Compound	Symmetry	System	expt.	Functional	Remark	Surface energy [J m⁻²]
zinc blende aluminum phosphide (110) surface	F-43m, cubic	t_film = 9.7 Å	-	GGA-PBE	doubtful: it includes the strain energy of another functional's geometry	0.90
LaSn2	Cmmm	(100) surface, 6.8 Å film	-	PET-OMAD-S (machine-learned potential)	-	0.70
In2O3 (indium oxide)	C2/m, monoclinic	(001) facet, t_film = 13.2 Å	-	GGA-PBEsol	-	0.87
AgPAsI	Pmm2	(110) surface, 11.0 Å film	-	GGA-PBEsol	doubtful: the cells may differ in a second way, such as a distortion that only some of them made, so their differences needn't come from the stated change	-0.12
cristobalite silica (001) surface	P41212, tetragonal	t_film = 6.9 Å	SiO2 (phase not stated): mean surface energy 0.307 J/m² (silica)	GGA-PBE	doubtful: it includes the strain energy of another functional's geometry	2.09
rhombohedral bismuth (0001) surface	-	t_film = 3.9 Å	Bi (phase not stated): mean surface energy 0.501 J/m² (509 to 518 K)	GGA-PBE	doubtful: it includes the strain energy of another functional's geometry	0.12
InAl2Sb3	Imm2	(010) surface, 13.5 Å film	-	r²SCAN	-	0.64
Ge3C (11-20) surface	P3m1, trigonal	t_film = 5.4 Å	-	GGA-PBE	-	0.56
TiO2 (titanium dioxide)	Pnma, orthorhombic	(010) facet, t_film = 3.8 Å	TiO2 (rutile, P42/mnm): mean surface energy 2.2 J/m² (calorimetry)	Buckingham (force field)	doubtful	0.83
RuCoGeSi (100) surface	P21, monoclinic	t_film = 9.2 Å	-	SevenNet-l3i5 (machine-learned potential)	-	1.72
NbW2 (100) surface	Fmmm, orthorhombic	t_film = 4.8 Å	-	SevenNet-0 (machine-learned potential)	-	3.57
ordered Mg0.25Cd0.5Zn0.25S (11-20) surface	P3m1, trigonal	t_film = 6.0 Å	-	GGA-PBEsol	-	0.46
Sc2Ni2Sn (100) surface	P4/mbm, tetragonal	t_film = 3.5 Å	-	r²SCAN	doubtful: it includes the strain energy of another functional's geometry	1.56
CuAu-type NaBi (110) surface	-	t_film = 7.3 Å	-	optB88-vdW	-	0.47
TiGeO4 (010) surface	Cmmm, orthorhombic	t_film = 6.4 Å	-	SevenNet-0 (machine-learned potential)	-	0.50
CoPtNi	P4/nmm	(100) surface, 5.3 Å film	-	GGA-PBEsol	-	2.12
w-boron nitride (11-20) surface	P63mc, hexagonal	t_film = 5.1 Å	-	DFT-LDA	-	2.76
NiFe (100) surface	C2/m, monoclinic	t_film = 4.1 Å	-	GGA-PBE	-	1.95
Mn (manganese)	Fm-3m, cubic	(111) facet, t_film = 14.2 Å	-	revPBE	doubtful: it includes the strain energy of another functional's geometry	2.45
CsSrBr3 (cesium strontium bromide)	Pnma, orthorhombic	(001) facet, t_film = 8.1 Å	-	GGA-PBEsol	-	0.21
NaIn	Pm-3m	(110) surface, 8.0 Å film	-	DFT-LDA	doubtful: it includes the strain energy of another functional's geometry	0.52
breithauptite (nickel antimonide)	P63/mmc, hexagonal	(11-20) facet, t_film = 3.9 Å	-	CHGNet 0.3.0 (machine-learned potential)	-	0.72
Al2GaP2As (11-20) surface	P3m1, trigonal	t_film = 7.8 Å	-	MACE-MPA-0+D3(BJ) (machine-learned potential)	-	0.96
Nb2AlC MAX phase (11-20) surface	-	t_film = 4.6 Å	-	PET-OMAD-S (machine-learned potential)	-	2.67